Calculated properties

zincblende BP, C interstitial (C_i), neutral by PBEsol (partly with r²SCAN force constants) + T-matrix (remark: not checked against measurements; from a small supercell, whose images affect the defect strongly; the force constants are rough) → first (lowest) phonon-scattering resonance frequency, from phase shifts, whether sharp or broad 3.7 THz